First-principles data

Crystal  Symmetry  Case  Theory  Remark  Work function φ [eV]
Hf2Pd  I4/mmm  (100) surface, 4.9 Å film  BLYP  -  2.94
tantalum hemicarbide  -  (11-20) surface slab, roughly 8 angstroms thick  DFT-PBEsol  -  3.96
tetragonal Ni2CuZn3 intermetallic  P4/mmm  (110) facet, 3.8 Å thick layer  DFT-PBEsol  -  4.42
MnP-type palladium monosilicide  Pnma  (010) facet, 13.8 Å thick layer  DFT-PBEsol  -  4.73
tetragonal LiFeP (lithium iron phosphide)  P4/nmm  (100) facet, 3.6 Å thick layer  DFT-PBEsol  doubtful  4.04
TaNbAsP  Imm2  (010) surface, 8.5 Å film  DFT-PBEsol  -  4.68
tetragonal ZrTi2N3 (zirconium titanium nitride)  I4/mmm  (110) facet, 8.7 Å thick layer  DFT-PBEsol  -  2.52
trigonal Hf2ZrC3 (hafnium zirconium carbide)  P-3m1  (10-10) facet, 11.3 Å thick layer  r²SCAN+rVV10  -  3.92
tetragonal SrAg2As2 (strontium silver arsenide)  P4/nmm  (100) facet, 11.0 Å thick layer  DFT-PBEsol  -  4.10
cubic FeIr3 intermetallic  Pm-3m  (111) facet, 4.3 Å thick layer  DFT-PBEsol  doubtful  5.41
Heusler MnNi2Ge  Fm-3m  (110) facet, 8.2 Å thick layer  DFT-PBE  -  4.53
TaSSe  P21/m  sheet, 1 layer  rev-vdW-DF2  -  5.02